Simulation summary

crystal	system	functional	remark	result
hydroxylated α-cristobalite SiO₂(101) (single silanols, 4.9 OH/nm²)	reaction O-H* + O-AlMe2* → (O)2AlMe* + CH4 (later ligand exchange; following O-H* + AlMe3 → O-AlMe2* + CH4; the grafted Al is bonded to one O and one OH of the surface), 1.63 nm² cell	transition-state theory on rev-vdW-DF2//r2SCAN+rVV10	r2SCAN+rVV10 missed its lab check on barriers	base-10 logarithm of the rate constant in s⁻¹ for crossing the activation barrier at 100 °C 7.3; base-10 logarithm of the rate constant in s⁻¹ for crossing the activation barrier at 200 °C 8.6; base-10 logarithm of the rate constant in s⁻¹ for crossing the activation barrier at 300 °C 9.5; base-10 logarithm of the rate constant in s⁻¹ for crossing the activation barrier at 400 °C 10.1
otherwise H-covered 3C-SiC(001)-2×1	reaction SiHCl(g) → SiHCl* (addition to dangling bonds; the Si atom bridges the two sites) at the two atoms of one dimer (bare Si and bare Si), 1.52 nm² cell	r2SCAN+rVV10	not checked against measurements; other bonds change too; the product isn't quite the equation's	reaction energy from separated reactants to product -3.60 eV